Simulation summary

Crystal & System & Method & Remark & log10 of the uptake rate on oxidised TiN over that on SiO$_2$ at 150 °C & log10 of the uptake rate on oxidised TiN over that on SiO$_2$ at 250 °C & log10 of the uptake rate on oxidised TiN over that on SiO$_2$ at 350 °C \\
\hline
TiN(111), with a full layer of O in the places of the next N, and H on one O in three versus amorphous SiO2 with 4.1 OH per nm² & initial uptake of HfCl4 after the inhibitor trimethoxy(propyl)silane (100 Pa; a full layer wherever it stays), precursor at 10 Pa & transition-state theory on rev-vdW-DF2//r2SCAN+rVV10 (no better than guessing on published processes) & this method missed its lab check on sticking probabilities; first steps on ideal surfaces, not a film's selectivity; one patch of a glass that a learned potential made; the slab has a lower form; this approach missed its lab check on selectivity; uptake on oxidised TiN may be too high & 0.1 & 0.4 & 1.0 \\